First-principles data

clean (100) surface of germanium with p(2×2) ordering of buckled dimers, surface Ge atom (bonded to 3 Ge, and to O of the adsorbate; 0.5 Å below the adsorbate-free surface's top heavy atom) beside the adsorbed product of the step MoO2Cl* → MoO2* + Cl* (earlier: MoO2Cl2 dissociates at its bond to Cl), surface coverage 0.78 nm⁻² | r²SCAN+rVV10 (remark: the product may have lower forms) | shortest bond length Ge-Ge 2.45 Å | longest bond length Ge-Ge 2.52 Å | bond length Ge-O (to the adsorbate) 1.87 Å